First-principles data

SiF₄(ads) → SiF₃(ads) + F(ads) on tetragonal WSi₂(112) (Si termination, Si precoverage 14.5 nm⁻²), A = 1.24 nm²
functional: rev-vdW-DF2
remark: the barrier may be far too high, as the path may not begin at the reactant's lowest pose; the search may have missed a lower arrangement of the layer; DFT didn't follow the whole path
d(Si–F) at the transition state for the bond being cleaved: 1.84 Å
magnitude of the TS imaginary frequency with the slab atoms held fixed: 62 cm^-1
net Bader charge on the adsorbate in the activated complex: -0.60 e
ZPE correction to the forward barrier: -0.04 eV

surface reaction SiF₃N(CH₃)₂_ads → SiF₂N(CH₃)₂_ads + F_ads on NiSi(010) terminated by both Ni and Si atoms (axis convention b < a < c)
functional: rev-vdW-DF2
d(Si–F) at the transition state for the bond being cleaved: 1.75 Å
magnitude of the TS imaginary frequency with the slab atoms held fixed: 62 cm^-1
net Bader charge on the adsorbate in the activated complex: -0.70 e
ZPE correction to the forward barrier: -0.02 eV